Simulation summary

| Compound | System | Theory | Remark | Minimum segregation energy over all sites, relative to the most stable bulk W site (negative if bound) [eV] |
|---|---|---|---|---|
| Si at the Σ5 (310)[001] symmetric tilt grain boundary in bcc W | 1.26 solute atoms per nm² | RPBE | the same calculation in r2SCAN missed its lab check | -1.05 |